First-principles data

* the gas-phase dissociative electron attachment e⁻ + InMeCl2 → InCl2 + CH3⁻: ωB97M-V//ωB97X-D3(BJ) (remark: not checked against measurements) thermochemical threshold energy at 0 K 2.65 eV
* ion-pair process e⁻ + GeH2(GeH3) → [GeH2]⁻ + [GeH3]⁺ + e⁻ (gas phase): r2SCAN-D4//ωB97X-D3(BJ) (remark: not checked against measurements) thermochemical threshold energy at 0 K 8.93 eV
* gas-phase dissociative ionization e⁻ + TiF3(NMe2) → TiF2(NMe2) + F⁺ + 2 e⁻: PBE0-D3(BJ)//ωB97X-D3(BJ) (remark: not checked against measurements) thermochemical threshold energy at 0 K 23.14 eV
* electron-impact cracking of WF2(NH2) gas to WF(NH2)⁺ + F + 2e⁻: ωB97M-V//ωB97X-D3(BJ) (remark: not checked against measurements; a ground state's spin is unsure) thermochemical threshold energy at 0 K 13.31 eV
* gas-phase dissociative electron attachment e⁻ + ZrMe → Zr + CH3⁻: CCSD(T)//ωB97X-D3(BJ) (remark: not checked against measurements; a ground state's spin is unsure; spin-contaminated; an atom's spin-orbit lowering may be too small) thermochemical threshold energy at 0 K 2.52 eV
* gas-phase DEA channel HfCl(OH) + e⁻ → HfCl⁻ + OH: B2GP-PLYP-D3(BJ)//ωB97X-D3(BJ) (remark: not checked against measurements; the spin-orbit correction may lower a closed shell slightly too much) thermochemical threshold energy at 0 K 5.48 eV
* reaction WO(NH2)(g) + e⁻ → W(NH2)⁻(g) + O(g): CCSD(T)//ωB97X-D3(BJ) (remark: not checked against measurements) thermochemical threshold energy at 0 K 6.77 eV
* gas-phase ion-pair formation e⁻ + ZnMe(OEt) → ZnMe⁻ + OEt⁺ (rearranged) + e⁻: PBE0-D3(BJ)//ωB97X-D3(BJ) (remark: not checked against measurements) thermochemical threshold energy at 0 K 9.15 eV
* the gas-phase ion-pair formation e⁻ + CH3F → CH2F⁺ + H⁻ + e⁻: ωB97M-V//ωB97X-D3(BJ) (remark: not checked against measurements) thermochemical threshold energy at 0 K 12.45 eV
* the gas-phase ion-pair formation e⁻ + CoF3 → CoF2⁺ + F⁻ + e⁻: ωB97M-V//ωB97X-D3(BJ) (remark: not checked against measurements) thermochemical threshold energy at 0 K 10.82 eV
* dissociative electron ionisation of an isolated SiHFClI molecule giving neutral SiHFCl, I⁺ and 2 outgoing electrons: r2SCAN-D4//ωB97X-D3(BJ) (remark: not checked against measurements) thermochemical threshold energy at 0 K 13.54 eV
* the gas-phase ion-pair formation e⁻ + TiEtCl2 → TiEtCl⁺ + Cl⁻ + e⁻: PBE0-D3(BJ)//ωB97X-D3(BJ) (remark: not checked against measurements) thermochemical threshold energy at 0 K 8.06 eV
* dissociative electron ionisation of an isolated PH2Cl molecule giving neutral PH2, Cl⁺ and 2 outgoing electrons: B2GP-PLYP-D3(BJ)//ωB97X-D3(BJ) (remark: not checked against measurements) thermochemical threshold energy at 0 K 16.10 eV
* the gas-phase dissociative electron attachment e⁻ + V(NH2)2 → V(NH2) + NH2⁻: CCSD(T)//ωB97X-D3(BJ) (remark: not checked against measurements) thermochemical threshold energy at 0 K 3.18 eV
* gas-phase dissociative electron attachment e⁻ + Mo(cod)(CO)4 → Mo(cod)(CO)3⁻ + CO, cod: 1,5-cyclooctadiene: ωB97M-V//ωB97X-D3(BJ) (remark: not checked against measurements) thermochemical threshold energy at 0 K 0.18 eV
* gas-phase ion-pair formation e⁻ + RuMeF → RuMe⁺ + F⁻ + e⁻: r2SCAN-D4//ωB97X-D3(BJ) (remark: not checked against measurements; a ground state's spin is unsure) thermochemical threshold energy at 0 K 8.88 eV
* the gas-phase dissociative ionization e⁻ + RuCpCl(CO)2 → RuCl(CO)2 + Cp⁺ + 2 e⁻: B2GP-PLYP-D3(BJ)//ωB97X-D3(BJ) (remark: not checked against measurements) thermochemical threshold energy at 0 K 11.95 eV
* gas-phase dissociative ionization e⁻ + SiMe3(NiPr2) → SiMe2(NiPr2) + CH3⁺ + 2 e⁻: B2GP-PLYP-D3(BJ)//ωB97X-D3(BJ) (remark: not checked against measurements) thermochemical threshold energy at 0 K 13.53 eV
* reaction MgI2(g) + e⁻ → MgI⁻(g) + I(g): r2SCAN-D4//ωB97X-D3(BJ) (remark: not checked against measurements) thermochemical threshold energy at 0 K 1.78 eV
* dissociative electron attachment to gas-phase AlH2(SH) yielding H⁻ and AlH(SH): B2GP-PLYP-D3(BJ)//ωB97X-D3(BJ) (remark: not checked against measurements) thermochemical threshold energy at 0 K 2.96 eV
* gas-phase dissociative electron attachment e⁻ + C6H5Br → C6H4Br⁻ (SMILES Brc1[c]cccc1) + H, parent molecule: bromobenzene: B2GP-PLYP-D3(BJ)//ωB97X-D3(BJ) (remark: not checked against measurements) thermochemical threshold energy at 0 K 3.05 eV
* reaction SiF3(NH2)(g) + e⁻ → SiF2(NH2)⁻(g) + F(g): r2SCAN-D4//ωB97X-D3(BJ) (remark: not checked against measurements) thermochemical threshold energy at 0 K 5.38 eV
* dissociative electron attachment to gas-phase GeHF2 yielding H⁻ and GeF2: ωB97M-V//ωB97X-D3(BJ) (remark: not checked against measurements) thermochemical threshold energy at 0 K 0.17 eV
* reaction MoO2(NH2)(g) + e⁻ → MoO(NH2)⁻(g) + O(g): r2SCAN-D4//ωB97X-D3(BJ) (remark: not checked against measurements) thermochemical threshold energy at 0 K 6.13 eV
* gas-phase dissociative ionization e⁻ + Si(nBu)Cl3 → SiCl3⁺ + nBu + 2 e⁻: ωB97M-V//ωB97X-D3(BJ) (remark: not checked against measurements) thermochemical threshold energy at 0 K 11.73 eV
* dissociative electron attachment to gas-phase InH2(NH2) yielding H⁻ and InH(NH2): ωB97M-V//ωB97X-D3(BJ) (remark: not checked against measurements) thermochemical threshold energy at 0 K 2.33 eV
* gas-phase dissociative electron attachment e⁻ + TaCl4(SMe) → TaCl3(SMe)⁻ + Cl: PBE0-D3(BJ)//ωB97X-D3(BJ) (remark: not checked against measurements) thermochemical threshold energy at 0 K 2.13 eV
* gas-phase ion-pair formation e⁻ + GeMe2(NH2)2 → GeMe2(NH2)⁺ + NH2⁻ + e⁻: B2GP-PLYP-D3(BJ)//ωB97X-D3(BJ) (remark: not checked against measurements) thermochemical threshold energy at 0 K 8.97 eV
* gas-phase dissociative electron attachment e⁻ + tBuI → CH3CICH3 + CH3⁻, parent molecule: tert-butyl iodide: ωB97M-V//ωB97X-D3(BJ) (remark: not checked against measurements) thermochemical threshold energy at 0 K 3.66 eV
* gas-phase dissociative ionization e⁻ + AsCl2(OEt) → AsCl(OEt)⁺ + Cl + 2 e⁻: CCSD(T)//ωB97X-D3(BJ) (remark: not checked against measurements) thermochemical threshold energy at 0 K 10.97 eV
* gas-phase dissociative ionization e⁻ + SiCpH → SiH + Cp⁺ + 2 e⁻: CCSD(T)//ωB97X-D3(BJ) (remark: not checked against measurements) thermochemical threshold energy at 0 K 11.47 eV
* the gas-phase dissociative electron attachment e⁻ + La(tBu)Cl2 → La(tBu)Cl⁻ (rearranged) + Cl: r2SCAN-D4//ωB97X-D3(BJ) (remark: not checked against measurements) thermochemical threshold energy at 0 K 4.62 eV